Simulation summary

adsorbed O₂ on the O-terminated TiN(111) surface, where O fully occupies the next N layer and every third O carries one H, intact molecule, surface coverage 1.08 nm^-2 by r2SCAN+rVV10 (remark: an idealized termination; at best metastable, as a reacted form is lower in r2SCAN+rVV10; a bond of the surface opens) => surface distortion energy 3.25 eV, adsorbate deformation energy 1.42 eV, ΔE_int of the deformed adsorbate and slab -7.04 eV, adsorption energy contribution from nonlocal vdW correlation 0.01 eV, adsorption-induced change in zero-point energy 0.05 eV, highest harmonic wavenumber of the adsorbate 959 cm-1
amorphous mixed oxide of indium, gallium and zinc in the atomic proportions 1:1:2, O atom (bonded to 2 In and 2 Zn; 2.86 Å from the defect) at an O vacancy holding two H (charge 0; as two H on metals; the missing O was bonded to 1 In and 3 Zn; nearest metals Zn at 1.8 Å, In at 2.1 Å, Zn at 2.1 Å, Zn at 2.6 Å and Zn at 3.5 Å) by LAK on r2SCAN geometries (remark: such values missed their lab check; a learned potential made the glass) => NQCC C_Q for ¹⁷O -2.90 MHz
gas-phase ion-pair formation e⁻ + Ti(NMe2)(OH) → Ti(OH)⁺ + NMe2⁻ + e⁻ by B2GP-PLYP-D3(BJ)//ωB97X-D3(BJ) (remark: not checked against measurements) => thermochemical threshold at 0 K 9.66 eV
β-Si3N4(0001) with 6.0 Si-H and 6.0 NH per nm², reaction BuSH → SBu* + H* (by S-H scission, opening one of the surface's Si-N bonds; BuSH = butanethiol), 1.50 nm² cell by HSE06-D3(BJ)//r2SCAN+rVV10 (remark: r2SCAN+rVV10 missed its lab check on barriers; a lower path may exist) => activation energy from the adsorbed state 1.86 eV, TS energy relative to separated reactants 1.19 eV
2H-aluminium nitride, Bᵢ by DD-RSH-CAM (remark: a lower state may be missing; this method missed its lab check) => donor level (+1/0) above Ev 4.63 eV, donor level (+1/0) below Ec 1.77 eV, acceptor level (0/−1) above Ev 5.08 eV, acceptor level (0/−1) below Ec 1.32 eV, double acceptor level (−1/−2) above Ev 5.66 eV, double acceptor level (−1/−2) below Ec 0.73 eV
electron-impact ion-pair formation from gas-phase NbOF₃ giving NbF₃⁺ and O⁻ by B2GP-PLYP-D3(BJ)//ωB97X-D3(BJ) (remark: not checked against measurements) => thermochemical threshold at 0 K 14.84 eV
gaseous SiCl3(NCO), name: trichloro(isocyanato)silane by ωB97M-V//ωB97X-D3(BJ) => E(cation, optimized) − E(cation, neutral geometry) -0.43 eV
gaseous InMe3, name: trimethylindium (TMIn) by ωB97M-V//ωB97X-D3(BJ) => C 2p character of the orbital vacated on vertical ionization 76 %, In 5p character of the orbital vacated on vertical ionization 11 %, H 1s character of the orbital vacated on vertical ionization 6 %, C 2s character of the orbital vacated on vertical ionization 4 %, RMS radius of the orbital vacated by vertical ionization 2.0 Å
gaseous LaCl3(AsH3), name: (arsine)trichlorolanthanum by binary-encounter-Bethe (BEB) theory on Hartree-Fock orbitals with an ωB97M-V threshold (remark: not checked against measurements; Hartree-Fock's electronic state may differ from DFT's) => peak electron-impact total ionization cross section (TICS) 19.1 Å², electron impact energy at maximum σ_ion 67 eV
non-crystalline InGaZnO₄, In atom (with a share of the trapped electrons; neighbours O at 2.09, 2.13, 2.18 and 2.42 Å; nearest metal Zn at 2.67 Å; 1.81 Å from the defect) at an O vacancy (charge 0; the missing O was bonded to 2 In, 1 Ga and 1 Zn; nearest metals In at 1.8 Å, Zn at 1.9 Å, Ga at 2.2 Å, In at 2.7 Å and Zn at 3.2 Å) by LAK on r2SCAN geometries (remark: such values missed their lab check, which had only other elements; a learned potential made the glass) => nuclear quadrupole interaction constant C_Q(¹¹⁵In) -267 MHz, electric field gradient asymmetry parameter 0.28
Al substituting for W in amorphous Ta₄₀W₃₅Si₂₅, average over sites by PBEsol on r2SCAN geometries (remark: not checked against measurements; a learned potential made the glass; only 2 sites gave a value) => E_sub (vs. bulk Al and bulk W) -0.17 eV
RhAl (rhodium aluminide) in Pm3̄m, #221, free-standing [110] nanowire (d = 0.57 nm), wire stoichiometry Al₄Rh₄, 8 atoms in the 1D unit cell by r2SCAN => electronic density of states at the Fermi energy, N(EF) 0.421 states/(eV atom)
an interstitial O2 molecule in amorphous In-Ga oxide (In:Ga = 2:1), at a site beside a void where it rests at charge 0 as a triplet O2 molecule, with O bonded to In at 2.60 Å, and O bonded to In at 2.54 Å by DD-PBE0 (remark: a learned potential made the glass; not checked against measurements, and a related check on crystals missed; one site in one model; includes a lasting rearrangement of the glass) => effective correlation energy U -0.18 eV
gas-phase reaction AlBr3(NCMe) → AlBr3 + MeCN, NCMe: acetonitrile by PBE0-D3(BJ) (remark: this method missed its lab check) => ΔH_diss(298 K) of the bond 115.5 kJ mol⁻¹, reaction entropy change at 298 K, 1 bar 143 J/(mol K)
2H-tungsten(IV) sulfide, Rh_{W} by r2SCAN+rVV10 (remark: this charge state isn't settled) => Bader charge on Rh for defect charge state q = +1 0.37 e
NiCl₂(101̄4) slab, reaction Ni(CF3COO)* + Cl* → Ni vacancy + NiCl(CF3COO)(g) at a top Ni atom (originally bonded to 5 Cl), lateral cell area of 1.44 nm² by HSE06-D3(BJ)//r2SCAN+rVV10 (remark: not checked against measurements) => energy to desorb the etch product 3.11 eV
an isolated pair of neutral O and Xe atoms, lowest electronic state found, spin-unrestricted by scalar-relativistic r2SCAN => excess of α over β electrons at an interatomic distance of 1.1 Å 0.00, excess of α over β electrons at an interatomic distance of 1.2 Å 0.00, excess of α over β electrons at an interatomic distance of 1.3 Å 0.00, excess of α over β electrons at an interatomic distance of 1.4 Å 0.00, excess of α over β electrons at an interatomic distance of 1.5 Å 0.00, excess of α over β electrons at an interatomic distance of 1.6 Å 0.00
the transition state of the gas-phase abstraction PtCl2(CO)2 + SiH3 → PtCl(CO)2 + SiH3Cl, doublet path by ωB97X-D3(BJ) => imaginary frequency magnitude 61 cm-1, d(Pt–Si) of the additional bond between the reactants 2.42 Å, Pt-Si MBO (additional reactant–reactant bond) 0.65, d(Cl–Si) of the additional bond between the reactants 3.08 Å, Cl-Si MBO (additional reactant–reactant bond) 0.13, net Hirshfeld charge on the first reactant moiety 0.03 e
asymmetric 8.2° tilt grain boundary about [0001], (1 -2 1 0)/(3 -8 5 0) in hcp Ru by r2SCAN (remark: a lower structure may exist) => maximum interstitial hole radius, hole centre to nearest atom centre 2.26 Å
the reaction 2 RuCl4(g) + 17/3 SiH3N(CH3)2(g) → Ru2Si3(s) + 8/3 SiHCl3(g) + 17/3 CH3NCH2(g) + 10 H2(g) by r2SCAN+rVV10//rev-vdW-DF2 (remark: this method missed its lab check, putting depositions too far uphill) => electronic energy change of the reaction, ΔE -4.89 eV, Gibbs free energy of reaction at 200 °C and 1 bar partial pressure of each gas -12.05 eV, Gibbs free energy of reaction at 300 °C and 1 bar partial pressure of each gas -13.29 eV, Gibbs free energy of reaction at 400 °C and 1 bar partial pressure of each gas -14.54 eV
dissociation of adsorbed Si(CH₃)₃(N(CH₃)₂) into adsorbed Si(CH₃)₃ and adsorbed N(CH₃)₂ on W(110) by r2SCAN+rVV10//rev-vdW-DF2 (remark: the same calculation in rev-vdW-DF2 missed its lab check; only an estimate, as no saddle converged) => activation energy from the adsorbed reactant 0.54 eV, transition-state energy referenced to the vapor-phase reactant -0.84 eV
In₂O₃(s) in Ia-3, etch reaction 1/2 In2O3(s) + 3 Hacac(g) → In(acac)3(g) + 1.5 H2O(g) by r2SCAN+rVV10 => energy change of the overall reaction per etched atom 0.11 eV
the gas-phase dissociation CH2SiMe3⁻ → CH3Si(CH)(CH3)2⁻ + H, parent molecule: trimethylsilylmethyl radical by ωB97M-V//ωB97X-D3(BJ) (remark: not checked against measurements) => E_diss at 0 K 4.34 eV
gas-phase dissociative ionization e⁻ + InF3(py) → InF2(py)⁺ + F + 2 e⁻, py: pyridine by ωB97M-V//ωB97X-D3(BJ) (remark: not checked against measurements) => thermochemical threshold at 0 K 11.68 eV
wurtzite AlN with Be on 4.17% of the cation sites and Ge on 4.17% of the cation sites, stress-free, one quasi-random Al44Be2Ge2N48 cell by r2SCAN (remark: the same calculation in r2SCAN+rVV10 missed its lab check) => thickness-mode electromechanical coupling coefficient kt² 5.7 %
an extra Ru atom in amorphous SiOCN with 11% H, mean over cells' lowest sites by DD-PBE0 on r2SCAN geometries (remark: not checked against measurements; the glass is a bond-switching model) => triple donor level (+3/+2) above Ev 0.41 eV, acceptor level (0/−1) above Ev 4.52 eV
gas-phase dissociative ionization e⁻ + MoCl2(NCMe)2 → MoCl(NCMe)2 + Cl⁺ + 2 e⁻, NCMe: acetonitrile by r2SCAN-D4//ωB97X-D3(BJ) (remark: not checked against measurements) => thermochemical threshold at 0 K 17.58 eV
AlN (wurtzite), Zn content 12.5% and Ti content 12.5% of cation sites, fully relaxed Al₃₆Zn₆Ti₆N₄₈ supercell, one special quasi-random structure by r2SCAN+rVV10 => average Born dynamical charge of Al transverse to the c axis 2.64 e, average cc component of the Born effective charge tensor of Al 2.78 e, average Born dynamical charge of Ti transverse to the c axis 3.46 e, average cc component of the Born effective charge tensor of Ti 3.88 e, average Born dynamical charge of Zn transverse to the c axis 1.80 e, average cc component of the Born effective charge tensor of Zn 2.02 e
H₃PO₄-assisted hydrolysis of the Si–N bond in the silicon nitride cluster model Si(NH₂)₃-NHSiF₃ in aqueous solution, 3 extra explicit H2O, [etchant] = 1 M, associative pathway by ωB97M-V/SMD//B3LYP-D4 (remark: this method missed its lab check) => ΔE_elec of the reactant complex vs. separated reactants -74.1 kJ mol⁻¹, electronic energy ΔE of the first TS (formation of the silicon-oxygen bond) with the isolated reactants as zero -54.5 kJ mol⁻¹, relative electronic energy of the first intermediate (adduct, separated reactants = 0) -94.9 kJ mol⁻¹, electronic energy of the second transition state (hydrogen transfer) with respect to the isolated reactants -74.6 kJ mol⁻¹, electronic energy ΔE of intermediate 2 (adduct) referenced to the free reactants -82.7 kJ mol⁻¹, electronic energy of the third transition state (2 hydrogen transfers) with respect to the isolated reactants -82.6 kJ mol⁻¹
amorphous indium-zinc oxide (1:3 In:Zn), O atom (bonded to 4 Zn; 3.32 Å from the defect) at interstitial H (charge -1; as H on metal; nearest metals Zn at 1.7 Å, Zn at 1.7 Å, Zn at 2.5 Å, Zn at 2.7 Å and Zn at 2.8 Å) by HSE06 on r2SCAN geometries (remark: such values missed their lab check; a learned potential made the glass; usually not the lowest form at this charge) => NQCC C_Q for ¹⁷O 1.85 MHz
α-aluminum(III) oxide in R3̄c, #167, Zr_{Al}-Hᵢ pair, charge 0, C3 symmetry, local vibrational mode: the 2nd highest of 2, 2-fold degenerate by r2SCAN => mode kinetic energy fraction on the defect H 0.93
H/Si(100)-(2×1) at one H per dimer atom, reaction Si-H* + HfI4 → Si-HfI3* + HI, 1.18 nm² supercell, gas pressure 10 Pa by transition-state theory on HSE06-D3(BJ)//r2SCAN+rVV10 (remark: r2SCAN+rVV10 missed its lab check on sticking probabilities; with estimated vibrations) => log10 of the net rate per site in s⁻¹ at 150 °C, ignoring competing reactions -10.0, log10 of the net rate per site in s⁻¹ at 250 °C, ignoring competing reactions -8.4, log10 of the net rate per site in s⁻¹ at 350 °C, ignoring competing reactions -7.3, log10 of the net rate per site in s⁻¹ at 450 °C, ignoring competing reactions -6.5